We ran LAK ΔSCF on r2SCAN geometries on an Al atom (bonded to 5 O at 1.82 to 2.11 Å and 1 N at 2.00 Å; bonded to the added O; 2.0 Å into the amorphous Al2O3 from the electrode's outer plane) at interstitial O (1.9 Å into the amorphous Al2O3 from the electrode's outer plane) in a stack of amorphous Al2O3 sandwiched between TiN(001) electrodes (remark: atoms' shifts narrowly missed their lab check; one small model of the interface; the stack has a lower, rebuilt form; includes a wider rearrangement of the stack; the oxide's binding energies are probably too high) and found that its core-level Al 2p binding energy (from the Fermi level, calibrated to one measured line) is 75.49 eV.